DFT results

| crystal | space group | functional | remark | electron effective mass [mₑ] |
|---|---|---|---|---|
| Ca3Cd2Cu2As4 | #164 | HLE17 | - | 0.09 |
| Rb2LiIrO6 | Fm-3m | MS0 | - | 0.98 |
| K2PdS2 | #36 | DFT-r2SCAN | - | 0.80 |
| BaSrV2O7 | #5 | vdW-DF-C09 | doubtful | 2.45 |